Boltzmann equation in r2SCAN+rVV10 run on Ga4GeBi2Te (space group I-42m) (remark: without scattering by electrons; metallic, and in good metals electrons carry most of the heat; the lattice part leaves out scattering by electrons, so may be too high) finished: r2SCAN+rVV10 anisotropy ratio (max/min) of the lattice thermal conductivity at room temperature = 1.18, lowest directional κL at room temperature (r2SCAN+vdW) = 6.93 W m-1 K-1, average lattice thermal conductivity at room temperature from the Boltzmann transport equation with r2SCAN = 7.78 W m-1 K-1
Boltzmann equation in r2SCAN+rVV10 run on Cd2Sn2Bi3P (space group #5) (remark: without scattering by electrons; metallic, and in good metals electrons carry most of the heat; the lattice part leaves out scattering by electrons, so may be too high) finished: r2SCAN+rVV10 anisotropy ratio (max/min) of the lattice thermal conductivity at room temperature = 1.2, lowest directional κL at room temperature (r2SCAN+vdW) = 0.83 W m-1 K-1, average lattice thermal conductivity at room temperature from the Boltzmann transport equation with r2SCAN = 0.94 W m-1 K-1